DFT results

In the lab, Cu2ZnSnSe4 (I-4) shows a band gap of 1.0 eV (kesterite, approximate value). At the optB86b-vdW level, kesterite Cu2ZnSnSe4 (space group I-4) shows a theoretical widest gap near the Fermi level of 0.329 eV and a theoretical gap between filled and empty levels of 0.040 eV.

At the HSE06 level, RbPdF6 (space group #166) (remark: doubtful: it includes the strain energy of another functional's geometry) shows a formation energy of -1.52 eV per atom.

According to HSE06, a neutral Ca interstitial in Ca4Mg3 (space group R-3) (28-atom cell) has a density of states within about 0.4 eV of the Fermi level of 0.693 states/eV per atom.

Experiment gives undoped Ga2O3 (α, corundum, R-3c) a band gap of 5.1 eV. According to DD-RSH-CAM, Ga-site Nb (Nb_Ga) in corundum-type Ga2O3 (1 in every 16 substituted) has a theoretical widest gap near the Fermi level of 4.195 eV, a theoretical gap between filled and empty levels of 1.831 eV, a net spin moment of the cell of 2 μB and a largest spin moment on one atom of 1.172 μB.